Simulation summary

Q: What does r2SCAN+rVV10 shifted to the HSE06 gap give for Na₂Al₂Te₃S (space group C2)?
A: The direct absorption onset at α = 1 μm⁻¹ is 3.61 eV, the computed excess of the optical onset over the energy gap is 0.41 eV, the direct absorption onset at α = 10 μm⁻¹ is 3.89 eV, the absorption coefficient at 589 nm from direct transitions is 0.00 per μm and the photovoltaic efficiency limit of a 0.5 μm film from direct optical transitions is 1.3 %.

Task: estimate the r²SCAN result for HfZrTiNi3PdAs4 (space group Pm).
Answer: Hf-5d N(E_F) per eV per Hf atom 0.20, Zr-4d N(E_F) per eV per Zr atom 0.21, Ti-3d N(E_F) per eV per Ti atom 0.35, Ni-3d N(E_F) per eV per Ni atom 0.14, Pd-4d N(E_F) per eV per Pd atom 0.071 and As-4s N(E_F) per eV per As atom 0.004

Task: estimate the r²SCAN result for Ru-99 Mossbauer data on Y-Ru-Pd compound Y₃RuPd₂ (space group P4/mmm).
Answer: Ru Mössbauer isomer shift with respect to ruthenium metal -0.10 mm/s, eQV_zz(Ru) 0.33 mm/s, ruthenium electric field gradient (V_zz) 4.30 ×10²¹ V/m² and ruthenium electric field gradient (EFG) asymmetry parameter 0.00

Task: estimate the r2SCAN+rVV10 result for CsSrSbCl6 (space group P312).
Answer: energy spacing of the two uppermost valence bands 1.27 eV

Task: estimate the r²SCAN result for NiRhZn2 (space group P4/mmm).
Answer: bandwidth of hyperbolic dispersion 0.00 eV and absorptive part ε_2 of the interband dielectric function averaged from 800 to 2500 nm 26

Q: What does r2SCAN+rVV10 give for the radium uranium bromide RaUBr₆ (space group Cc)?
A: The mean Bader basin volume V_Bader of Ra is 33.0 Å^3, the mean Bader basin volume V_Bader of U is 20.1 Å^3 and the mean Bader basin volume V_Bader of Br is 40.1 Å^3.

Q: What does r²SCAN give for Cs₂KIF₈ (space group I-4m2)?
A: The average electron effective mass is 6.30 m0.

Q: What does r²SCAN give for the Cu-Au compound Cu₂Au₃ (space group I4/mmm)?
A: The density of states at the Fermi energy is 0.28 per eV per atom.

Task: estimate the r2SCAN+rVV10 result for the strontium mercury neptunium bromide SrHgNpBr₆ (space group P312).
Answer: nearest-neighbour bond length d(Np–Br) 2.78 Å, nearest-neighbour bond length d(Sr–Br) 3.05 Å and nearest-neighbour bond length d(Hg–Br) 3.43 Å

Q: What does r²SCAN give for Ba2Pd4In3Ga (space group P-4m2)?
A: The plasma frequency ω_p is 4.02 eV, the Fermi-surface rms average of v_F is 5.22 ×10⁵ m/s, the λ × ρ_0 is 17.2 ×10⁻¹⁶ Ω m², the ħω_p,min is 2.73 eV, the maximum Drude plasma frequency is 4.53 eV and the ρλ along the most favorable axis is 13.3 ×10⁻¹⁶ Ω m².

Task: estimate the r2SCAN shifted to the HSE06 gap result for the barium vanadium fluoride BaVF₇ (space group P2₁/m).
Answer: direct absorption onset at α = 1 μm⁻¹ 4.42 eV, computed excess of the optical onset over the energy gap 0.12 eV, direct absorption onset at α = 10 μm⁻¹ 5.10 eV, absorption coefficient at 589 nm from direct transitions 0.00 per μm and photovoltaic efficiency limit of a 0.5 μm film from direct optical transitions 0.0 %

Q: What does r2SCAN+rVV10 give for C10H9BrO3 (space group P21)?
A: The bromine electric field gradient (V_zz) is 74.6 ×10²¹ V/m², the bromine electric field gradient (EFG) asymmetry parameter is 0.05, the Br NQCC (absolute value) is 557 MHz and the highest pure quadrupole resonance frequency of bromine is 278 MHz.